First-principles data

Compound & Space group & Functional & Mean Bader basin volume (Sm) [Å³] & Mean Bader basin volume (Ta) [Å³] & Mean Bader basin volume (O) [Å³] & Mean Bader basin volume (Cl) [Å³] \\
\hline
monoclinic Cl$_{2}$O$_{7}$Sm$_{2}$Ta$_{2}$ & C2/m, #12 & r²SCAN & 15.0 & 9.3 & 12.8 & 24.7 \\